Formula, Space group, Case, Functional, Remark, Vacuum work function [eV], experiment
AlZr2C(11-20) surface, "R-3m, #166", 4.9 Å film, HSE, -, 3.46, -
LaRu, P63/mmc, "(11-20) surface, 9.7 Å film", rev-vdW-DF2, -, 3.04, -
RuMnNbTi(1 1 0) surface, "F-43m, #216", 6.5 Å film, DFT-LDA, -, 4.74, -
Sn2ZnNi4Y(11-20) surface, "R-3m, #166", 6.3 Å film, r2SCAN+rVV10, -, 4.44, -
Ag4Sn, I4/m, "(110) surface, 9.2 Å film", r²SCAN, -, 3.86, -
VMn2Al5, I4/mmm, "(100) surface, 9.5 Å film", r²SCAN, doubtful, 4.51, -
Zn5Pd4Zr(1 1 0) surface, "P4/mmm, #123", 4.3 Å film, HSE12s, -, 4.39, -
MoZrN(1 0 0) surface, "P4/nmm, #129", 4.8 Å film, GGA-PBEsol, -, 3.59, -
rocksalt ScSe(1 1 0) surface, -, 21.0 Å film, BEEF-vdW, -, 3.38, -
GaZn8Ag2(0 0 1) surface, "C2/m, #12", 12.7 Å film, HSE, -, 4.22, -
Cu7Pd2(11-20) surface, "P-31m, #162", 9.0 Å film, BEEF-vdW, -, 4.84, -
Zr2Ti2CN3, R3m, "(11-20) surface, 7.8 Å film", GGA-PBEsol, -, 3.00, -
AgPdZrMg(1 1 0) surface, "F-43m, #216", 9.3 Å film, r²SCAN, -, 3.84, -
LaMg8(1 1 0) surface, "I4/mmm, #139", 20.3 Å film, r²SCAN, -, 3.40, -
Co2Ni2Cu, P-3m1, "(10-10) surface, 8.5 Å film", r²SCAN, -, 4.31, -
C54-TiSi2(1 1 0) surface, -, 6.2 Å film, r2SCAN+D3(BJ), -, 4.89, TiSi2 (Fddd): work function = 4.1 eV
GaNiHf(10-10) surface, "P-62m, #189", 11.8 Å film, optB88-vdW, -, 4.22, -
WNbTe4, "Cm, #8", "atomically thin sheet, 2 layers", rev-vdW-DF2, -, 5.19, -
Zn4Pd5Zr(1 0 1) surface, "P4/mmm, #123", 11.8 Å film, GGA-PBEsol, -, 4.30, -
TiCeGe(0 0 1) surface, "P4/nmm, #129", 15.5 Å film, DFT-LDA, -, 2.61, -
Ca3Sr2Ba(1 1 0) surface, "P4/mmm, #123", 9.7 Å film, GGA-PBEsol, "doubtful: the cells may differ in a second way, such as a distortion that only some of them made, so their differences needn't come from the stated change", 2.59, -
MnRuCoGa, F-43m, "(110) surface, 8.2 Å film", GGA-PBEsol, -, 4.75, -
TiSSe, -, "Cl_S center in a sheet, 1 in 12", GGA-PBEsol, doubtful, 5.36, -
Pt4Cu3Sn, I4/mmm, "(100) surface, 6.0 Å film", GGA-PBEsol, -, 5.02, -